crystal; space group; functional; remark; net moment [μB/atom]
Ge2TeBr2; R-3m; r2SCAN+rVV10; -; 0.0
YGeTe3; R-3, #148; r2SCAN+D4; -; 0.0
Na2CaZrO4; P1, #1; r2SCAN; -; 0.0
Th2SbAs; R-3m, #166; PBEsol; -; 0.0
Mg6CoGe2H6; I4/mmm, #139; r2SCAN; -; 0.0
CuSi2P3; Cc, #9; HSE06; -; 0.0
InSnF3; P4/nmm, #129; r2SCAN; -; 0.0
SmTaC2; R-3m; r2SCAN; 4f moments left out; 0.0